DFT results

Q: What does LAK on r²SCAN geometries give for an In atom (bonded to 5 O at 2.00 to 2.61 Å) in amorphous InGaZnO4 of low density (5.53 g/cm³) (defect-free, quenched sample 3) (remark: such values missed their lab check, which had only other elements; a learned potential made the glass; the sign means little, as η is near 1)?
A: The quadrupole coupling constant C_Q of ¹¹⁵In is 368 MHz.